Computed values

compound	space group	system	theory	remark	result
cubic PdSe$_2$	-	Cr incorporated on the Pd sublattice (Cr$_{Pd}$), 1 in 8	r²SCAN+rVV10	-	near-Fermi-level density of states (DOS, window half-width ≈ 0.4 eV) 0.558 states/eV per atom; spin polarization near the Fermi level -2.05 %; net spin magnetisation per cell 2.494 μB; highest spin moment of any atom 3.001 μB
Ta$_5$W$_4$Mo	P4/mmm	(101) facet, 12.6 Å film	GGA-PBEsol	-	vacuum work function 4.1 eV
CrRhNi$_6$	P$\bar{6}$m2	Au incorporated on the Ni sublattice (Au$_{Ni}$) (site 1 of 2), 1 in 18	r²SCAN	-	near-Fermi-level density of states (DOS, window half-width ≈ 0.4 eV) 1.188 states/eV per atom; spin polarization near the Fermi level -19.71 %; net spin magnetisation per cell 23.41 μB; highest spin moment of any atom 2.999 μB
CsNaHgTe$_2$	C2/m	S incorporated on the Te sublattice (S$_{Te}$), 1 in 12	HSE	-	calculated max. energy gap near E$_F$ 2.475 eV; calculated E$_{gap}$ (HOMO-LUMO) 2.475 eV
HSbS$_2$	P$\bar{1}$	neutral Sb self-interstitial (Sb$_{i}$), 32-atom cell	HSE06+D3(BJ)	-	calculated max. energy gap near E$_F$ 0.997 eV; calculated E$_{gap}$ (HOMO-LUMO) 0.000 eV
TiNb3Ni4	I4mm	-	GGA-PBEsol	-	near-Fermi-level density of states (DOS, window half-width ≈ 0.4 eV) 0.662 states/eV per atom; G$_H$ 75.31 GPa; aggregate Young's modulus Y (VRH) 200.7 GPa; highest Γ-point phonon frequency of the simulation cell 269.3 1/cm; alloy formation enthalpy from the P4/nmm parent compounds TiNi and NbNi -30.79 meV per atom; isotropic Poisson ratio (VRH) 0.332
Ti$_2$Nb$_4$CN$_5$	P1	P incorporated on the N sublattice (P$_{N}$) (site 1 of 5), 1 in 15	HSE	-	near-Fermi-level density of states (DOS, window half-width ≈ 0.4 eV) 0.317 states/eV per atom
InAl$_5$N$_5$P	P3m1	-	MS-PBEl	-	near-Fermi-level density of states (DOS, window half-width ≈ 0.4 eV) 0.043 states/eV per atom
Ta3Si	I-4	(100) surface, 10.2 Å film	r²SCAN	-	surface energy 2.9 J/m^2
Pt$_5$Al	P$\bar{6}$2m	-	rev-vdW-DF2	-	calculated band gap 0.0 eV
InGa$_3$Al$_2$N$_6$	P31m	C incorporated on the N sublattice (C$_{N}$) (next to 1 Al and 3 Ga), 1 in 18	PBEsol+D3	doubtful: the moment doesn't fit the electron count, so bands are partly filled on this k-mesh	net spin magnetisation per cell 0.852 μB; highest spin moment of any atom 0.322 μB
In$_4$Al$_3$P$_7$	R3m	neutral Al vacancy defect (v$_{Al}$) (site 2 of 3), 42-atom cell	r²SCAN	doubtful: a label or description may not fit the structure that was computed	average outward breathing displacement of the defect's nearest neighbours -0.619 Å; largest host-atom relaxation distance 2.271 Å